Computed values

Q: What does HSE06 give for a La–F defect pair (La(Hf)–F(O)) in monoclinic HfO₂ (space group P2₁/c, monoclinic) (charge -1, spin 1/2, on the O site with 3 Hf at a mean 2.08 Å, about C1 symmetry, nucleus: Hf with 7 O at 2.07 to 2.25 Å, 3.17 Å from the atom with the most spin) (remark: hardly checked against measurements for such a metal; this charge is never the stable one; the orbital term is left out, and may be large; the isotropic part lacks core polarization)?
A: The Hf-177 isotropic HFCC is -19.5 MHz and the ¹⁷⁷Hf anisotropic hyperfine parameter b (A∥ = a + 2b) is 6.43 MHz.